{"compound": "KBr2", "space_group": "C2/m", "method": "PBE0-1/3", "frequency of the lowest Γ-point optical mode (negative values denote imaginary frequencies) [cm-1]": 29.53}
{"compound": "B2NP", "space_group": "P-4m2", "method": "rSCAN", "orientationally averaged effective hole mass (harmonic average) [m_0]": 0.279}